Simulation summary

| crystal | symmetry | functional | result |
|---|---|---|---|
| tetragonal LaRhAuGe2 | P4/nmm | r2SCAN | La 5d PDOS per atom integrated over occupied states 2.1; lanthanum 5d band centre (filled states only, Fermi level at zero) -2.56 eV; La 4f PDOS per atom integrated over occupied states 0.2; lanthanum 4f band centre (filled states only, Fermi level at zero) -1.87 eV; Rh 4d PDOS per atom integrated over occupied states 8.4; rhodium 4d band centre (filled states only, Fermi level at zero) -2.73 eV |
| monoclinic Fe2Pd6Pt | P21/c | r2SCAN | Fe 3d PDOS per atom integrated over occupied states 6.3; iron 3d band centre (filled states only, Fermi level at zero) -3.91 eV; Pd 4d PDOS per atom integrated over occupied states 9.3; palladium 4d band centre (filled states only, Fermi level at zero) -2.81 eV; Pt 5d PDOS per atom integrated over occupied states 9.1; platinum 5d band centre (filled states only, Fermi level at zero) -2.96 eV |
| orthorhombic C12H17ClN3O6 | Fdd2 | r2SCAN+rVV10 | N 2p PDOS per atom integrated over occupied states 2.6; occupied N 2p band center relative to the valence band maximum -7.46 eV; Cl 3p PDOS per atom integrated over occupied states 1.4; occupied Cl 3p band center relative to the valence band maximum -9.08 eV |
| Bi5Nb2O12 | C2/m | r2SCAN | O 2p PDOS per atom integrated over occupied states 5.0; occupied O 2p band center relative to the valence band maximum -4.40 eV |